Calculated properties

ZrRu17 (space group P-6m2), far pair by TM => density of states within about 0.4 eV of the Fermi level 0.897 states/eV per atom
YbBi2O4I (space group P4/mmm), neutral iodine-on-bismuth antisite defect (I_{Bi}), periodic cell with 32 atoms by TM => density of states within about 0.4 eV of the Fermi level 0.490 states/eV per atom
FeAuZn (space group P4/nmm), molybdenum-for-iron substitution (Mo_{Fe}), 1-in-8 replacement by HSE06 => density of states within about 0.4 eV of the Fermi level 0.311 states/eV per atom, spin polarisation near the Fermi level -30.68 %, largest spin moment on one atom 3.245 μB
fcc Ir (space group Fm-3m), substitutional silver dopant (Ag_{Ir}), 6.25% Ag doping by r2SCAN => density of states within about 0.4 eV of the Fermi level 0.911 states/eV per atom
CaAs (space group P-62m) by PBEsol+D3 => density of states within about 0.4 eV of the Fermi level 0.141 states/eV per atom
BaNi2Si (space group P6_3/mmc), neutral missing nickel atom (V_{Ni}), periodic cell with 32 atoms by PBEsol => density of states within about 0.4 eV of the Fermi level 0.694 states/eV per atom
Zr3Pt4Si4 (space group C2/m), aluminum-for-silicon substitution (Al_{Si}) (next to 6 Pt and 3 Zr), 1-in-12 replacement by HSE06 => density of states within about 0.4 eV of the Fermi level 0.243 states/eV per atom
MgIrO4 (space group Pnc2) by vdW-DF2 => density of states within about 0.4 eV of the Fermi level 0.671 states/eV per atom